Calculated properties

Task: estimate the r2SCAN+rVV10 result for the reaction Mo(CO)6 → Mo(CO)5* + CO* at a full inhibitor layer of ethanethiol (bound by EtSH → C2H5S* + ½ H2; 5.9 per nm²), less one molecule per cell, on clean (110) facet of Mo (1.54 nm² supercell) (remark: not checked against measurements; from a constrained structure, not a true saddle; the inhibitors move aside, over an unknown barrier; the top may be a constrained point on the way into the layer).
Answer: saddle-point energy relative to the isolated reactants 1.10 eV and transition-state energy difference between the inhibited and uninhibited surfaces (inhibited − uninhibited, each at its best site) 6.41 eV

Task: estimate the r2SCAN+rVV10 result for the reaction Si-[C3H9Si]* + Hf(NMe2)4 → Si-Hf(NMe2)3* + [C3H9Si]NMe2* (Hf(NMe2)4 = tetrakis(dimethylamido)hafnium) at a full inhibitor layer of (dimethylamino)trimethylsilane (bound by SiMe3(NMe2) → SiC3H9* + C2H6N*; 1.3 per nm²) on bare C54-TiSi2(001) (1.57 nm² cell) (remark: not checked against measurements; other bonds change too; the slab has a lower form).
Answer: saddle-point energy relative to the isolated reactants 1.18 eV, reaction barrier from the adsorbed state 1.90 eV and ΔEr for forming the adsorbed products from the non-interacting reactants -0.63 eV

Task: estimate the RPBE//r2SCAN+rVV10 result for the etch step (*Si)2(*SiCl)Si• + COF2(g) → (*Si)2(*SiCl)SiF + COF(g) (the dangling bond taking F from COF2) on (100) silicon with a 2×1 dimer reconstruction and every dimer atom singly Cl-terminated (1.18 nm² surface cell) (remark: r2SCAN+rVV10 missed its lab check on barriers; semilocal DFT tends to lower or remove radicals' barriers).
Answer: ΔETS vs. isolated reactants 1.08 eV and reverse activation barrier with respect to the adsorbed final state 1.45 eV

Q: What does rev-vdW-DF2//r2SCAN+rVV10 give for the reaction [C6H6N]* + HfI4 → I* + [C6H6N]HfI3 at a full inhibitor layer of aniline (bound by aniline + OH* → C6H6N* + H2O; 4.2 per nm²), less one molecule per cell, on amorphous HfO₂ with 6.7 OH per 100 Å² of surface (1.19 nm² supercell) (remark: not checked against measurements; from a constrained structure, not a true saddle; one patch of a glass that a learned potential made; the constraint may raise the top)?
A: The saddle-point energy relative to the isolated reactants is 0.42 eV and the reaction barrier from the adsorbed state is 0.96 eV.

Task: estimate the HSE06-D3(BJ)//r2SCAN+rVV10 result for the reaction O-[C2H6ClSi]* + MoCl5 → O-MoCl4* + [C2H6ClSi]Cl at a full inhibitor layer of dichlorodimethylsilane (bound by SiMe2Cl2 + H* → SiC2H6Cl* + HCl; 2.8 per nm²), less one molecule per cell, on amorphous SiO₂ with 4.1 OH per 100 Å² of surface (1.45 nm² supercell) (remark: not checked against measurements; from a constrained structure, not a true saddle; one patch of a glass that a learned potential made; the slab has a lower form; the true top may be higher).
Answer: saddle-point energy relative to the isolated reactants 0.48 eV and reaction barrier from the adsorbed state 1.33 eV

Q: What does optB88-vdW//r2SCAN+rVV10 give for the reaction Ru(EtCp)2 → C14H17Ru* + H* (by C-H scission; Ru(EtCp)2 = bis(ethylcyclopentadienyl)ruthenium) at a full inhibitor layer of 1,3-dimethylimidazol-2-ylidene (bound by IMe → C5H7N2* + ½ H2; 3.8 per nm²), less one molecule per cell, on clean (0001) facet of Ru (1.57 nm² supercell) (remark: not checked against measurements)?
A: The saddle-point energy relative to the isolated reactants is 0.19 eV, the reaction barrier from the adsorbed state is 1.38 eV, the transition-state energy difference between the inhibited and uninhibited surfaces (inhibited − uninhibited, each at its best site) is 1.86 eV and the ΔEr for forming the adsorbed products from the non-interacting reactants is -0.40 eV.

Task: estimate the optB88-vdW//r2SCAN+rVV10 result for the reaction [C4H11O3P]* + Ru(tmm)(CO)3 → [C4H11O3P]Ru(tmm)(CO)2* + CO (Ru(tmm)(CO)3 = tricarbonyl(trimethylenemethane)ruthenium) at a full inhibitor layer of butylphosphonic acid (bound by BuPO3H2 → PC4H10O3* + ½ H2; 5.4 per nm²) on bare W(110) (1.48 nm² cell) (remark: not checked against measurements; from a constrained structure, not a true saddle).
Answer: saddle-point energy relative to the isolated reactants 6.11 eV and reaction barrier from the adsorbed state 6.71 eV

Task: estimate the rev-vdW-DF2//r2SCAN+rVV10 result for the reaction [C4H9O3P]H* + RuO4 → [C4H9O3P]ORuO2(OH)* at a full inhibitor layer of butylphosphonic acid (bound by BuPO3H2 → PC4H10O3* + ½ H2; 5.6 per nm²) on bare TiN(100) (1.78 nm² cell) (remark: not checked against measurements; an unconfirmed saddle; its electronic state is in doubt).
Answer: saddle-point energy relative to the isolated reactants 0.74 eV

Q: What does r2SCAN+rVV10 give for the reaction N-H* + MoCl5 → N-MoCl4* + HCl at a full inhibitor layer of pinacolborane (bound by HBpin + H* → BC6H12O2* + H2; 1.7 per nm²), less one molecule per cell, on amorphous Si3N4 with 4.3 NH2 and 4.3 NH per nm² (1.16 nm² cell) (remark: not checked against measurements; its edge-sharing tetrahedra may be unusually reactive; one patch of a glass that a learned potential made; the slab has a lower form)?
A: The saddle-point energy relative to the isolated reactants is -1.06 eV, the reaction barrier from the adsorbed state is 0.57 eV, the transition-state energy difference between the inhibited and uninhibited surfaces (inhibited − uninhibited, each at its best site) is -0.07 eV, the ΔEr for forming the adsorbed products from the non-interacting reactants is -1.23 eV and the overall energy change of reaction from isolated reactants to isolated products is -0.83 eV.

Task: estimate the ωB97M-V//r2SCAN+rVV10 result for the reaction O-H* + Mo(NtBu)2(NMe2)2 → O-Mo(NtBu)2(NMe2)* + HNMe2 (Mo(NtBu)2(NMe2)2 = bis(tert-butylimido)bis(dimethylamido)molybdenum) at a full inhibitor layer of aniline (bound by aniline + OH* → C6H6N* + H2O; 4.5 per nm²) on amorphous Al₂O₃ with 7.2 OH per 100 Å² of surface (1.11 nm² supercell) (remark: not checked against measurements; a surface atom is drawn up, over an unknown barrier; from a constrained structure, not a true saddle; one patch of a glass that a learned potential made; the slab has a lower form).
Answer: saddle-point energy relative to the isolated reactants 9.08 eV and transition-state energy difference between the inhibited and uninhibited surfaces (inhibited − uninhibited, each at its best site) 10.33 eV

Task: estimate the rev-vdW-DF2 on r2SCAN+rVV10 geometries result for the reaction B-N + H2 → B-H + H-N of one molecule with one B-N bond in sp²-bonded amorphous BN (one typical bond, r = 1.44 Å, θ(B–N–B) = 110°/119° to it, nearest neighbors of attacked B: 3 N, of leaving N: 3 B) (remark: barely checked against measurements; the glass is a bond-switching model; other bonds change too; probably about 0.2 eV too low, to judge by coupled cluster on molecules).
Answer: transition state energy ETS (referenced to the free gas and pristine glass) 1.97 eV and E_act with respect to the molecule's most favorable state next to the bond 2.02 eV

Task: estimate the r2SCAN on r2SCAN+rVV10 geometries result for the reaction Si-CH3 + H2O → Si-OH + CH4 of one molecule with one Si-CH3 bond in hydrogenated amorphous SiC with 42 atomic percent hydrogen (simulated as Si₄₀C₄₄H₆₀) (for cleavage of one typical Si–C bond of length 1.88 Å, Si center bound to 4 C, departing C bound to 3 H and 1 Si, angles at C of 106°, 108° and 120° to the bond) (remark: barely checked against measurements; the glass is a bond-switching model; probably about 0.2 eV too low, to judge by coupled cluster on molecules).
Answer: transition state energy ETS (referenced to the free gas and pristine glass) 2.39 eV and E_act with respect to the molecule's most favorable state next to the bond 2.46 eV